DFT results

[rVV10] CaIrNiP2 [I-4m2], Te substituting for P (Te_P), 1 of 10 replaced (remark: doubtful: it includes the strain energy of another functional's geometry): ΔE_sub = 0.98 eV
[DFT (LDA)] HfNb2C3 [P-3m1], W substituting for Nb (W_Nb), 1 of 8 replaced: ΔE_sub = 1.34 eV
[rVV10] ZrTiSe3Te [P3m1], Nb substituting for Ti (Nb_Ti), 1 of 4 replaced: ΔE_sub = 1.02 eV
[DFT-HSE06] Ag2CuAsO4 [P1], S substituting for O (S_O) (site 3 of 4), 1 of 16 replaced (remark: doubtful: it includes the strain energy of another functional's geometry): ΔE_sub = 1.34 eV
[DFT-PBEsol] LiNbO2 [R3m], Ti substituting for Nb, 1 in 13: ΔE_sub = -0.63 eV
[DFT-HSE06] AgCuHgGeS4 [I-4], Zn substituting for Cu (Zn_Cu), 1 of 4 replaced (remark: doubtful: it includes the strain energy of another functional's geometry): ΔE_sub = 0.19 eV
[vdW-DF2] Pd2B [Pnnm], C substituting for B (C_B), 1 of 8 replaced: ΔE_sub = 1.72 eV
[optB86b-vdW] SnWO5 [C2], Bi substituting for Sn (Bi_Sn), 1 of 4 replaced (remark: doubtful: it includes the strain energy of another functional's geometry): ΔE_sub = 2.61 eV
[DFT (LDA)] MgZn5Te6 [P3m1], Al substituting for Zn (Al_Zn) (site 2 of 5), 1 of 15 replaced (remark: doubtful: it includes the strain energy of another functional's geometry): ΔE_sub = 0.77 eV
[PET-MAD-S 1.6 (machine-learned potential)] rocksalt BaPo, Sr substituting for Ba (Sr_Ba), 1 of 16 replaced: ΔE_sub = 0.36 eV
[DFT-PBEsol] Hf2InN [P63/mmc], Zr substituting for Hf (Zr_Hf), 1 of 16 replaced: ΔE_sub = -0.19 eV
[DFT-HSE06] hexagonal InGaO3 [P63/mmc], Na substituting for In (Na_In), 1 of 6 replaced (remark: doubtful: it includes the strain energy of another functional's geometry): ΔE_sub = 5.62 eV